Simulation summary

We ran SevenNet-l3i5 (machine-learned potential) on a (100) slab of MgNb₂O₆ (magnesium niobate) (space group No. 113) (7.1 Å thick) and found that its surface energy is 0.86 J/m².
We ran PBEsol on the (100) Cs₂LiVS₄ surface (space group No. 70) (4.4 Å thick) and found that its surface energy is 0.86 J/m².
When the (010) ordered Ga₀.₅Al₀.₅P surface (space group No. 26) (20.2 Å thick) is calculated with PBE+D3 (remark: doubtful: it includes the strain energy of another functional's geometry), the surface energy is 0.84 J/m².
When the (110) half-Heusler VFeSb surface (8.2 Å thick) is calculated with MACE-MPA-0 (machine-learned potential), the surface energy is 1.26 J/m².
We ran PBEsol on a (010) slab of Zn₂SiO₄ (zinc silicate) (space group No. 55) (9.4 Å thick) and found that its surface energy is 0.99 J/m².
As measured, Si3N4 (phase not stated) has a mean surface energy of 1.8 J/m² (clean powder surface). We ran PBE on the (0001) beta-silicon nitride surface (5.9 Å thick) and found that its surface energy is 2.58 J/m².
When the (001) tetragonal scheelite BVO surface (5.8 Å thick) is calculated with PBEsol, the surface energy is 0.38 J/m².
When the (110) zinc-blende magnesium telluride surface (6.9 Å thick) is calculated with rSCAN (remark: doubtful: it includes the strain energy of another functional's geometry), the surface energy is 0.39 J/m².